{"compound": "monoclinic GePN₃", "space_group": "Cc, monoclinic", "system": "temperature: 300", "method": "r²SCAN", "phonon thermal conductivity along the c axis at 300 K from r2SCAN Boltzmann transport calculations [W/mK]": 57.50}